ZrNi$_{4}$Al$_{3}$ (R-3m, no. 166); r²SCAN; rigidity modulus 67.4 GPa; tensile modulus 177 GPa; negative ratio of transverse to axial strain 0.31; density 6.41 g/cm^3; bulk modulus −V(∂P/∂V) 152 GPa; A$_{U}$ 0.89
Sc$_{3}$RuRh$_{2}$ (P4/mmm, no. 123); r²SCAN; rigidity modulus 65.1 GPa; tensile modulus 171 GPa; negative ratio of transverse to axial strain 0.31; density 7.44 g/cm^3; bulk modulus −V(∂P/∂V) 151 GPa; A$_{U}$ 0.21
AgScS$_{2}$ (P-3m1, no. 164); r²SCAN; rigidity modulus 19.8 GPa; tensile modulus 54.9 GPa; negative ratio of transverse to axial strain 0.38; density 4.68 g/cm^3; bulk modulus −V(∂P/∂V) 77.5 GPa; A$_{U}$ 5.3
lanthanum diselenide (P2$_{1}$/c, no. 14); r2SCAN+rVV10; rigidity modulus 38.1 GPa; tensile modulus 96.4 GPa; negative ratio of transverse to axial strain 0.26; density 6.33 g/cm^3; bulk modulus −V(∂P/∂V) 68.3 GPa; A$_{U}$ 0.26